Simulation summary

compound & symmetry & theory & calculated band gap [eV] \\
\hline
Na6OsO6 & R-3 & r²SCAN & 0.25 \\
Be2(CO3)F2 & Pba2 & DD-r2SCANH & 11.93 \\
tetragonal Ta$_{2}$NbNi$_{9}$ intermetallic & I4/mmm, No. 139 & r²SCAN & 0.00 \\
CsKSnI & I-42m & r2SCAN+rVV10 & 1.01 \\